Computed values

6-atom Mg cluster on clean Si(100), p(2×2) asymmetric-dimer reconstruction (most stable structure located, not reacted with the substrate) was studied in HSE06+D3(BJ)//r2SCAN+rVV10 (remark: the same calculation in r2SCAN+rVV10 missed its lab check; the program warned about an electronic state), where its binding energy per atom against free atoms (positive if bound) equals 2.10 eV and its energy to split into adsorbed clusters of 4 and 2 atoms equals 0.44 eV. a 4-atom Pt cluster on monolayer MoTe2 (lowest form found, unreacted with the surface) was studied in rev-vdW-DF2 (remark: the same calculation in r2SCAN+rVV10 missed its lab check; the program warned about an electronic state), where its binding energy per atom against free atoms (positive if bound) equals 4.06 eV. 2-atom Bi cluster on clean Ge(100), p(2×2) asymmetric-dimer reconstruction (most stable structure located, not reacted with the substrate) was studied in GGA-PBEsol (remark: the same calculation in r2SCAN+rVV10 missed its lab check), where its binding energy per atom against free atoms (positive if bound) equals 3.26 eV.